Cu3Ti (P63/mmc) (lattice fixed to that of TiRh3) was studied in PBEsol, where its resistivity at 300 K equals 56 μΩ cm.

Within PBEsol, CHfSeZr (P-6m2) (lattice fixed to that of HfZrCS) is found to have a resistivity at 300 K of 11 μΩ cm.

B2STa3 (P63/mmc) was studied in PBEsol, where its resistivity at 300 K equals 23 μΩ cm.

Within r2SCAN, NbW3 (Cmcm) is found to have a resistivity at 300 K of 4 μΩ cm.

beta-Sn (ε_[110] = +3%, uniaxial) was studied in PBEsol, where its resistivity at 300 K equals 10 μΩ cm. Experimentally, unstrained Sn (metallic, I41/amd) has a resistivity of 12 μΩ cm.

Within r2SCAN, Ag2CTi2 (R-3m) (remark: doubtful) is found to have a resistivity at 300 K of 49 μΩ cm.

InRu3Zr2 (P4/mmm) was studied in PBEsol, where its resistivity at 300 K equals 9 μΩ cm.

Ca4Ni (Pm-3m) was studied in PBEsol, where its resistivity at 300 K equals 11 μΩ cm.